{"formula": "Ca3GeO", "sg": "Imma, No. 74", "case": "+2% [100] uniaxial strain, lateral dimensions fixed", "xc": "HSE06 hybrid DFT", "mean nearest-neighbour distance [angstrom]": 2.528, "shortest Ca nearest-neighbour distance [angstrom]": 2.369, "longest Ca–X distance (X = first-shell neighbor) [angstrom]": 2.390}
{"formula": "FeGa3", "sg": "P42/mnm, No. 136", "case": "+4.5% [100]/[001] shear strain", "xc": "r2SCAN meta-GGA", "mean nearest-neighbour distance [angstrom]": 2.352, "shortest Ga nearest-neighbour distance [angstrom]": 2.332, "longest Ga–X distance (X = first-shell neighbor) [angstrom]": 2.526}
{"formula": "Ir4Zn3In3", "sg": "P2/m", "case": "on the lattice of Ir4In3Pb3", "xc": "r2SCAN meta-GGA", "mean nearest-neighbour distance [angstrom]": 2.733, "average Zn-site bond length (first coordination sphere) [angstrom]": 2.977}
{"formula": "Ca3In3Si2TaO14", "sg": "P321", "case": "on the lattice of Ca3Ga3Si2TaO14", "xc": "HSE06 hybrid DFT", "mean nearest-neighbour distance [angstrom]": 1.855, "⟨d_NN⟩ (In site, 4-fold coordination) [angstrom]": 2.019}